Calculated properties

Crystal, Symmetry, System, Method, Remark, Result
substitutional bismuth on an copper site in a-Cu₅₀Ta₅₀, -, mean over sites, PBEsol on r²SCAN geometries, the same calculation in r2SCAN missed its lab check; a learned potential made the glass; only 1 site gave a value; sites were chosen for an easy hop of the host's atom, activation energy offset from copper self-diffusion by vacancy hopping (migration energy difference minus vacancy binding energy) -0.36 eV
gaseous Hf(NH2)3(NMe2), -, name: triamido(dimethylamido)hafnium, G0W0@ωB97X-D3(BJ)//ωB97X-D3(BJ), not checked against measurements, "ionisation energy of occupied level 7, counted from the highest, degenerate levels grouped 13.0 eV; ionisation energy of occupied level 8, counted from the highest, degenerate levels grouped 13.7 eV; ionisation energy of occupied level 9, counted from the highest, degenerate levels grouped 14.9 eV; ionisation energy of occupied level 10, counted from the highest, degenerate levels grouped 15.3 eV; ionisation energy of occupied level 11, counted from the highest, degenerate levels grouped 15.6 eV; ionisation energy of occupied level 12, counted from the highest, degenerate levels grouped 15.7 eV"
Si diffusion along the fcc Cu Σ3[11̄0](112) STGB, -, -, DFT-PBEsol, the same calculation in r2SCAN missed its lab check, substitutional silicon energy relative to the most stable silicon state there 0.00 eV; excess energy of the Si_Cu–V_Cu defect complex over the most favorable Si state there 0.74 eV; energy of interstitial or interstitialcy Si above the most favourable Si configuration there 1.10 eV
MeOH adsorbed on β-Si3N4(10-10) with 4.5 NH2 and 4.5 NH per nm², -, "coverage 0.76 per nm², intact", ωB97M-V//r²SCAN+rVV10, not checked against measurements, E_ad (negative values indicate attraction to the surface) -0.64 eV
(111) surface of TiN with a full NH overlayer where the next nitrogen layer would lie, -, "C atom (in C4H13N2Si; bonded to 3 H and N; one of 4 alike) of the adsorbed product of the step N-H* + SiH(NMe2)3 → N-SiH(NMe2)2* + HNMe2, coverage 1.08 per nm²", PBEsol ΔSCF on r²SCAN+rVV10 geometries, "its lab check passed, but had no case like this; an idealized termination; the product may have lower forms; the hole is probably overscreened in this small cell", C 1s core-level binding energy relative to E_F (calibrated against one experimental peak) 286.83 eV
"wurtzite AlN alloyed with Zn and Zr at 16.7% and 16.7% of the cation sites, respectively", -, "(0001) film at +2% biaxial strain, one quasi-random Al32Zn8Zr8N48 cell, lowest unconstrained path found for polarization reversal in 48 formula units", DFT-r2SCAN, not checked against measurements, ferroelectric switching energy barrier 60.2 meV per formula unit
"initially bare tetragonal SrTiO3(001), TiO2-ended, after replacing 5.0 O per nm² by 2 Cl each", -, "reaction O(surface) + 2 HCl(g) → 2 Cl(surface) + H2O(g), 1.21 nm² cell", (RPA+rSE)@PBEsol//r²SCAN+rVV10, "not checked against measurements; a rebuilt layer, which a real surface needn't reach; rSE may overbind here", average ΔE of reaction over the coverage range from zero to the present coverage -1.28 eV
wurtzite AlN, P63mc, "C on N's site next to Ca on Al's site, charge -1, spin 1/2, about C3v symmetry, nucleus: C with 3 Al at 1.92 Å and 1 Ca at 2.25 Å, part of the defect and with the most spin", DFT-HSE06, -, carbon-13 contact hyperfine coupling 41.5 MHz; axial component b of the carbon-13 hyperfine tensor (A∥ = a + 2b) 62.9 MHz; site spin magnetisation (Voronoi-cell integration) 0.710 electrons; net s-electron spin within the atom's projector augmented-wave sphere 0.018 electrons; p-orbital spin population in the atom's PAW sphere 0.353 electrons